DFT results

Q: What does HSE06 give for Mg2GdAg [I4/mmm] (P = 3 GPa)?
A: The magnetization M is 0.00 μB/atom.

Task: estimate the PBEsol+SOC result for Pt2CoAl2 [I4/mmm].
Answer: magnetization M 0.34 μB/atom

Q: What does LDA give for SrPtNi4 [P-6m2]?
A: The magnetization M is 0.13 μB/atom.

Q: What does HSE06 give for CoTiCl6 [R-3]?
A: The magnetization M is 0.38 μB/atom.